1. trigonal Ni₂Al₃ [P-3m1], randomly distributed O interstitials, 3.0 per 100 lattice sites, begun near sites of Ni, with those atoms pushed between the sites instead: DFT-PBEsol (remark: not fully relaxed) change in energy per interstitial if begun instead on the site that a learned potential chose 0.80 eV, energy change per interstitial when started instead from the DFT-search site 0.70 eV